Cu2FeGeSe4 (Fmm2), Ni_Cu defect, 1 in 8; DFT (PBEsol); DOS within ~0.4 eV of EF: 0.471 states/eV per atom; total spin magnetic moment of the cell: 0.000 μB; maximum local spin moment: 2.908 μB
V6IrRh3 (Amm2); DFT (PBEsol); formation energy per atom: -0.3 eV per atom
InCrS3, Cl_S defect (next to 1 Cr and 2 In) in a sheet, 1 in 12; HSE06 hybrid DFT; calculated energy gap between occupied and unoccupied states: 1.515 eV; total spin magnetic moment of the cell: 13 μB; maximum local spin moment: 3.637 μB
AgIn5, thin (010)-oriented layer, about 13 Å thick, with Pb for the outermost In; HSE06 hybrid DFT; calculated energy band gap: 0.0 eV
GeAs2Te4 (R-3m), Cl_Te defect (6-fold site), 1 in 16; HSE06 hybrid DFT; calculated max. energy gap near EF: 0.536 eV; calculated energy gap between occupied and unoccupied states: 0.000 eV
CaNi2Cu4(1 0 1) slab (I4/mmm), 3.8 Å film; vdW-DF-cx; E_vac − EF: 4.7 eV
Pd2Ga2Al(10-10) slab (P-3m1), 11.0 Å film; HSE06 hybrid DFT; DOS within ~0.2 eV of EF: 0.328 states/eV per atom
La3CdAlS7 (P63), neutral S vacancy (site 3 of 3), 24-atom cell; DD-PBE0; calculated max. energy gap near EF: 2.018 eV; calculated energy gap between occupied and unoccupied states: 2.018 eV
K2CrOF5 (Cmcm); TM; maximum local spin moment: 1.032 μB
Sc2Mn2FeCo3C2 (Fmmm); r2SCAN meta-GGA; DOS within ~0.4 eV of EF: 0.638 states/eV per atom; spin polarization near the Fermi level: -18.21 %; maximum local spin moment: 2.095 μB
Mg4In3Ga2 (C2/m), neutral In_Mg defect (next to 1 Ga, 7 In and 4 Mg), 36-atom cell, from the pure elements; DFT (PBEsol); E_form: 0.3 eV
Au4CuGa2(1 1 0) slab (Pbam), 10.9 Å film; DFT (PBEsol); E_vac − EF: 4.8 eV